Computed values

triclinic SrCeGd11Cu3O24 [P1] / HSE06 (remark: the magnetic order is undecided) / maximum atomic magnetic moment μ_max 6.87 μ_B / μ_0M_s 0.15 T / energy of the lowest non-ferromagnetic order relative to the ferromagnetic state -2 meV per magnetic atom
Ba2Mg4Mn2Rh3Pd4 [R-3m] / r2SCAN+rVV10 (remark: the magnetic order is undecided) / maximum atomic magnetic moment μ_max 3.94 μ_B / μ_0M_s 0.36 T / absolute value of the spin polarization at EF 1 % / energy of the lowest non-ferromagnetic order relative to the ferromagnetic state 3 meV per magnetic atom
TaMo2O6 [P42nm] / r2SCAN+U / maximum atomic magnetic moment μ_max 1.69 μ_B / μ_0M_s 0.00 T
tetragonal praseodymium iron silicide PrFeSi [P4/nmm] / r2SCAN (remark: 4f moments left out) / maximum atomic magnetic moment μ_max 2.44 μ_B / μ_0M_s 0.00 T / absolute value of the spin polarization at EF 0.00 % / energy of the lowest non-ferromagnetic order relative to the ferromagnetic state -184 meV per magnetic atom
orthorhombic barium gallium carbide Ba11Ga9C60 [Amm2] / r2SCAN+rVV10 (remark: the magnetic order is undecided) / maximum atomic magnetic moment μ_max 0.06 μ_B / μ_0M_s 0.01 T / absolute value of the spin polarization at EF 1 %
WMn11P23N [P1] / r2SCAN (remark: the magnetic order is undecided) / maximum atomic magnetic moment μ_max 2.81 μ_B / μ_0M_s 0.04 T / absolute value of the spin polarization at EF 16 % / energy of the lowest non-ferromagnetic order relative to the ferromagnetic state -83.5 meV per magnetic atom
CsRh3O6 [Cm] / r2SCAN (remark: the magnetic order is undecided) / maximum atomic magnetic moment μ_max 0.16 μ_B / μ_0M_s 0.00 T / absolute value of the spin polarization at EF 0.00 % / energy of the lowest non-ferromagnetic order relative to the ferromagnetic state 0.0 meV per magnetic atom
L21 Co2TiGa / r2SCAN / maximum atomic magnetic moment μ_max 1.17 μ_B / μ_0M_s 0.00 T / absolute value of the spin polarization at EF 0.00 % / energy of the lowest non-ferromagnetic order relative to the ferromagnetic state -41 meV per magnetic atom; vs experiment: saturation moment per atom = 0.2 μB (L2_1)
triclinic Ba2Sr2Ni8V7SiO32 [P1] / r2SCAN+U (remark: the magnetic order is undecided) / maximum atomic magnetic moment μ_max 1.69 μ_B / μ_0M_s 0.06 T / energy of the lowest non-ferromagnetic order relative to the ferromagnetic state -7 meV per magnetic atom
CuNiO2 [C2/m] / r2SCAN / maximum atomic magnetic moment μ_max 1.55 μ_B / μ_0M_s 0.00 T
Cr2Ti2O7 [P21/c] / r2SCAN+U / maximum atomic magnetic moment μ_max 2.32 μ_B / μ_0M_s 0.00 T / energy of the lowest non-ferromagnetic order relative to the ferromagnetic state -6 meV per magnetic atom
Cs2MnAs2O6 [P21] / r2SCAN+U / maximum atomic magnetic moment μ_max 4.09 μ_B / μ_0M_s 0.00 T / energy of the lowest non-ferromagnetic order relative to the ferromagnetic state -2.9 meV per magnetic atom
monoclinic NiHf(BO3)2 [C2/c] / r2SCAN+U / maximum atomic magnetic moment μ_max 1.70 μ_B / μ_0M_s 0.00 T / energy of the lowest non-ferromagnetic order relative to the ferromagnetic state -4 meV per magnetic atom
LiBa4Ni [F-43m] / r2SCAN / maximum atomic magnetic moment μ_max 0.07 μ_B / μ_0M_s 0.03 T / absolute value of the spin polarization at EF 31 %
triclinic chromium tantalum molybdenum oxide CrTa16Mo7O48 [P-1] / r2SCAN+U (remark: the magnetic order is undecided) / maximum atomic magnetic moment μ_max 3.08 μ_B / μ_0M_s 0.08 T / energy of the lowest non-ferromagnetic order relative to the ferromagnetic state -4 meV per magnetic atom
trigonal vanadium tungsten sulfide V13WS26 [P-3] / r2SCAN (remark: the magnetic order is undecided) / maximum atomic magnetic moment μ_max 1.43 μ_B / μ_0M_s 0.29 T / absolute value of the spin polarization at EF 89 % / energy of the lowest non-ferromagnetic order relative to the ferromagnetic state 3 meV per magnetic atom